First-principles data

Calculations on the surface reaction SiH2OC(CF3)(CHC(CF3)(O))(ads) → hfac(ads) + SiH2(ads) on Ru(0001) (hfac: hexafluoroacetylacetonate) with rev-vdW-DF2 (remark: this method missed its lab check) yield an activation energy from the adsorbed reactant of 0.38 eV.

With r2SCAN+rVV10//rev-vdW-DF2, we obtain for COOH(a) → COH(a) + O(a) on the Mo(111) facet (remark: the same calculation in rev-vdW-DF2 missed its lab check) an activation energy from the adsorbed reactant of 0.99 eV.

Calculations on C2H4(ads) → CH2CH(ads) + H(ads) on Ir(111) at a CH3C precoverage of 3.9 nm⁻² (1.03 nm² surface supercell) with optB88-vdW//rev-vdW-DF2 (remark: the same calculation in rev-vdW-DF2 missed its lab check on clean surfaces' barriers) yield an activation energy from the adsorbed reactant of 0.58 eV, an activation barrier for the back reaction starting from separately adsorbed products of 0.63 eV and a difference in gas-referenced transition-state energy between the covered and clean surfaces (covered − clean) of 0.42 eV.

Calculations on the reaction BHOC(CH3)(CHC(CH3)(O))* → acac* + BH* on Rh(211) (acac: acetylacetonate) with r2SCAN+rVV10//rev-vdW-DF2 (remark: the same calculation in rev-vdW-DF2 missed its lab check; a bond is so stretched that an adsorbate may be little more than its pieces; the slab's lower magnetic state isn't used; further bonds break past the saddle) yield an activation energy from the adsorbed reactant of 0.47 eV.